Simulation summary

Q: What does r²SCAN give for Nb<sub>6</sub>RhIr in Pm-3?
A: The absorption of a small sphere in water (400 to 700 nm) is 9.2 μm²/μm³ and the absorption of a small sphere in water (700 to 1350 nm) is 2.8 μm²/μm³.

Task: estimate the r²SCAN result for Ca<sub>2</sub>La<sub>4</sub>Ti<sub>5</sub>O<sub>18</sub> in R-3m.
Answer: mean Bader basin volume (Ca) 12.3 Å³, mean Bader basin volume (La) 17.4 Å³, mean Bader basin volume (Ti) 6.5 Å³ and mean Bader basin volume (O) 12.2 Å³

Q: What does r2SCAN+rVV10 give for CsTlCaCl<sub>6</sub> in P312?
A: The nearest neighbours (Tl–Cl) is 2.61 Å, the nearest neighbours (Ca–Cl) is 2.73 Å and the nearest neighbours (Cs–Cl) is 3.43 Å.

Task: estimate the r²SCAN result for SrRhCuSi<sub>2</sub> in I-4m2.
Answer: field gradient Vzz (Sr) -1.65 ×10²¹ V/m², field gradient's asymmetry (Sr) 0.00, quadrupole coupling size (Sr) 12.1 MHz, highest NQR line (Sr) 2.02 MHz, field gradient Vzz (Rh) -3.06 ×10²¹ V/m² and field gradient's asymmetry (Rh) 0.00

Q: What does r²SCAN give for Hf<sub>2</sub>V<sub>3</sub>Al in R-3m?
A: The states at the Fermi level per eV per atom of its element (Hf 5d) is 1.04, the states at the Fermi level per eV per atom of its element (V 3d) is 1.00 and the states at the Fermi level per eV per atom of its element (Al 3p) is 0.19.

Task: estimate the r²SCAN result for Ta<sub>3</sub>GaN in Cmcm.
Answer: volume 14.3 Å³ per atom

Task: estimate the r2SCAN+rVV10 result for Sr<sub>2</sub>InBi<sub>4</sub> in I4/mmm.
Answer: band centre from the Fermi level (filled shells, Bi 6p) -2.23 eV

Task: estimate the r²SCAN result for Cs2RbCd2F7 in I4/mmm.
Answer: distance to the next valence band 0.00 eV